Computed values

- cubic GaSb, vacancy–Ga complex (V_Sb–Ga_Sb), charge state -1: r2SCAN (remark: such values missed their lab check, which had only other elements; one k-point can split like atoms by about 0.3 eV) Sb 3d initial-state CLS (binding-energy scale, perfect-crystal reference) of one atom at a distance of 5.6 Å from the defect centre -0.28 eV, initial-state Sb 3d core-level binding-energy shift relative to the perfect crystal (single atom 5.7 Å from the defect center, lower value of the 2 inequivalent sites at that distance) -0.28 eV, Sb 3d BE shift vs. defect-free bulk in the initial-state approximation (single atom 5.7 Å from the defect centre, higher-valued of 2 environments at this distance) -0.18 eV, initial-state Sb 3d core-level binding-energy shift relative to the perfect crystal (single atom 6.4 Å from the defect center, lower value of the 2 inequivalent sites at that distance) -0.24 eV, Sb 3d BE shift vs. defect-free bulk in the initial-state approximation (single atom 6.4 Å from the defect centre, higher-valued of 2 environments at this distance) -0.16 eV